Calculations on an O atom (bonded to 3 In; to 2 In and 1 Zn without the defect; 2.19 Å from the defect) at an O vacancy holding two H (charge +2; as one H on metal and a hydroxyl; the missing O was bonded to 3 In; nearest metals In at 2.0 Å, In at 2.1 Å, In at 2.3 Å, Zn at 3.1 Å and In at 3.2 Å) in amorphous InGaZnO4 with r²SCAN (remark: not checked against measurements; a learned potential made the glass; without the cell's charged background, about 0.2 eV higher per unit of positive charge; with the core hole its sign may differ) yield an initial-state oxygen 1s core-electron binding energy minus its mean value in the film without defects of -0.60 eV and an initial-state O 1s core-level binding energy shift relative to the same atom in the defect-free structure of 0.34 eV.